Calculated properties

## HF2⁻ + NH4⁺ cleavage of SiF3-H at its Si-H bond in water, 3 extra explicit H2O, [preassociated etchant] = 1 M, associative mechanism
r²SCAN-D4/SMD//B3LYP-D4 results
remark: this method missed its lab check
Gibbs energy of the fourth intermediate relative to the separated reactants (adduct, 25 °C): -18.6 kJ/mol
Gibbs energy of the fifth transition state relative to the separated reactants (Si-H breaks and H transfer, 25 °C): -14.8 kJ/mol
Gibbs energy of the product complex relative to the separated reactants (25 °C): -129.4 kJ/mol

## Si–N bond cleavage in Si(CH3)(NH2)2-NHSiH3 (SiCN cluster model) by two HF molecules in aqueous solution, 3 extra explicit H2O, [preassociated etchant] = 1 M, associative mechanism
PBE0-D3(BJ)/SMD//B3LYP-D4 results
remark: this method missed its lab check
Gibbs energy of the fourth intermediate relative to the separated reactants (adduct, 25 °C): -47.9 kJ/mol
Gibbs energy of the fifth transition state relative to the separated reactants (H transfer, 25 °C): -39.8 kJ/mol
Gibbs energy of the fifth intermediate relative to the separated reactants (adduct, 25 °C): -36.2 kJ/mol
Gibbs energy of the sixth transition state relative to the separated reactants (Si-N breaks, 25 °C): -30.9 kJ/mol
Gibbs energy of the product complex relative to the separated reactants (25 °C): -100.6 kJ/mol

## aqueous cleavage of the Si-N bond of Si(SiH3)2(NH2)-NHSiH3 (a cluster model of silicon-rich nitride) by water (helped by H3PO4), associative attack at 1 molar etchant, with 3 more water molecules included explicitly
ωB97M-V/SMD//B3LYP-D4 results
remark: this method missed its lab check
Gibbs energy of the fourth intermediate relative to the separated reactants (adduct, 25 °C): -11.0 kJ/mol
Gibbs energy of the fifth transition state relative to the separated reactants (Si-O breaks, 25 °C): 10.5 kJ/mol
Gibbs energy of the fifth intermediate relative to the separated reactants (adduct, 25 °C): -10.3 kJ/mol
Gibbs energy of the product complex relative to the separated reactants (25 °C): -25.8 kJ/mol